First-principles data

At the MACE-MPA-0+D3(BJ) (machine-learned potential) level, Li2TaNbO6 in Pmm2 shows a lowest optical phonon at the zone centre (negative if imaginary) of 75.05 cm⁻¹.

According to MACE-MPA-0 (machine-learned potential), BaHfN2 in R3m has a lowest optical phonon at the zone centre (negative if imaginary) of 61.48 cm⁻¹.

At the MACE-MPA-0 (machine-learned potential) level, FeIn2O6Ru in R3 shows a lowest optical phonon at the zone centre (negative if imaginary) of 115.0 cm⁻¹.

At the SevenNet-l3i5 (machine-learned potential) level, Ge3Si2Sn in Imm2 shows a lowest optical phonon at the zone centre (negative if imaginary) of 73.94 cm⁻¹.